We ran DFT (r2SCAN) on a Tl substitutional on In (TlIn) in bismuth indate (BiInO$_3$) (R3c) (on 1 of 8 sublattice sites) and found that its theoretical widest gap near the Fermi level is 2.946 eV and its theoretical gap between filled and empty levels is 2.946 eV.